Computed values

At the HSE06 level, RbCrSnO4 [Pm] shows a calculated minimum direct band gap of 4.30 eV and a calculated energy gap including spin-orbit interaction of 4.18 eV.
At the HSE06 level, tetragonal Rb4FeS4 [P42/nmc] shows a calculated minimum direct band gap of 0.81 eV.
According to HSE06, monoclinic Tl2HgNpBr8 [P2/m] has a calculated minimum direct band gap of 2.41 eV.
At the HSE06 level, KCrP2SeS6 [C2] shows a calculated minimum direct band gap of 3.04 eV.
According to HSE06, monoclinic HoIrF7 [P21] (remark: 4f levels left out) has a calculated minimum direct band gap of 2.19 eV.
At the HSE06 level, tetragonal Zn4AsNI2 [I-4] shows a calculated minimum direct band gap of 2.20 eV, a calculated energy gap including spin-orbit interaction of 2.01 eV and a calculated minimum direct band gap with spin-orbit coupling of 2.01 eV.
According to HSE06, BaAgW2O8 [P-1] has a calculated minimum direct band gap of 1.91 eV and a calculated energy gap including spin-orbit interaction of 1.63 eV.
According to HSE06, triclinic C8H10N4O5 [P-1] has a calculated minimum direct band gap of 4.14 eV and a calculated energy gap including spin-orbit interaction of 4.14 eV.
At the HSE06 level, monoclinic C6H10CoO6 [C2/c] shows a calculated minimum direct band gap of 3.66 eV.
According to HSE06, monoclinic RbTiP2O7 [P21/c] has a calculated minimum direct band gap of 3.11 eV.
According to HSE06, orthorhombic RbBaPO4 [Pnma] has a calculated minimum direct band gap of 6.97 eV and a calculated energy gap including spin-orbit interaction of 6.98 eV.
At the HSE06 level, orthorhombic Ag2CdF4 [Cmmm] shows a calculated minimum direct band gap of 2.36 eV and a calculated energy gap including spin-orbit interaction of 2.32 eV.
At the HSE06 level, orthorhombic AuAlTe2 [Pccm] shows a calculated minimum direct band gap of 1.99 eV, a calculated energy gap including spin-orbit interaction of 1.37 eV and a calculated minimum direct band gap with spin-orbit coupling of 1.80 eV.
At the HSE06 level, orthorhombic Rb2PdBr2Cl2 [Pmm2] shows a calculated minimum direct band gap of 2.87 eV and a calculated energy gap including spin-orbit interaction of 2.75 eV.
According to r2SCAN, orthorhombic Na4Au2SbAs [Amm2] has a calculated minimum direct band gap of 0.59 eV and a calculated energy gap including spin-orbit interaction of 0.43 eV.
According to HSE06, monoclinic Cs3PmU2S6 [C2/m] (remark: 4f levels left out) has a calculated minimum direct band gap of 0.55 eV.